DFT results

Calculations on interstitial O in amorphous InGaZnO4 of low density (4.75 g/cm³) (at a site where it rests at charge 0 as a peroxide ion, with O bonded to Ga at 1.90 Å, Ga at 1.95 Å, and O bonded to Zn at 2.07 Å, In at 2.33 Å) with DFT-r2SCAN (remark: a learned potential made the glass; not checked against measurements, and a related check on crystals missed; the RPA puts such levels lower in energy; one site in one model) yield a (2-/0) defect level below the bottom of the conduction band of 0.87 eV.